Computed values

Si3Ge (P-4m2) with As on 2.08% of the Si sites (7.5×10²⁰ cm⁻³), ordered alloy, periodic array of neutral dopants, site beside 2 Si and 2 Ge, at the undoped r2SCAN lattice, site symmetry mm2, no spin-orbit coupling by TASK on r²SCAN geometries (remark: not checked against measurements; another form is close in energy, and other methods may prefer it; the sampled k-points may miss some valleys) -> Fermi level above the conduction band edge (undoped host with as many electrons in jellium) 0.466 eV
3C-SiC (F-43m) with Bi on 3.7% of the Si sites (1.8×10²¹ cm⁻³), periodic array of neutral dopants, at the undoped r2SCAN lattice, no spin-orbit coupling by TASK on r²SCAN geometries (remark: not checked against measurements) -> Fermi level above the conduction band edge (undoped host with as many electrons in jellium) 0.766 eV